First-principles data

C28H26Sn2 in P-1 | rVV10 | bulk modulus 12 GPa
Sc3GaSb4Se4Te8 in Pm | PET-OMAD-S+D3(BJ) (machine-learned potential) | bulk modulus 47 GPa
In2ScPd3 in P4/mmm | PET-OMat-S (machine-learned potential) | bulk modulus 104 GPa
BaRh3Ni2 in P6/mmm | r²SCAN | bulk modulus 144 GPa
MnCo2Al3 in P4/mmm | SevenNet-l3i5 (machine-learned potential) | bulk modulus 183 GPa
Sr3Al2SnGe in Imm2 | PET-OMat-S (machine-learned potential) | bulk modulus 38 GPa
MnPd2 in Cmcm, on the lattice of MnFe2 | MACE-MPA-0 (machine-learned potential) | bulk modulus 673 GPa
Pd2Bi in Cmc21, on the lattice of Pd2Sb | r²SCAN | bulk modulus 173 GPa
HfAlS2 in R-3m, on the lattice of HfInS2 | r²SCAN | bulk modulus 14 GPa
MgCdHg2S4 in R3m | r²SCAN | bulk modulus 59 GPa
W2CoPt9 in P4/mmm | EAM (force field) | bulk modulus 232 GPa
MgCd2Sc6Ga3 in C2/m | MACE-MPA-0 (machine-learned potential) | bulk modulus 60 GPa
Sr3Ta2TiO9 in P-3m1 | r²SCAN | bulk modulus 188 GPa
EuLiTeF in P4/nmm | SevenNet-l3i5 (machine-learned potential) | bulk modulus 39 GPa
WPt3 in R-3m | MACE-MPA-0 (machine-learned potential) | bulk modulus 267 GPa
LaNb2Al4 in I4/mmm | GGA-PBEsol | bulk modulus 108 GPa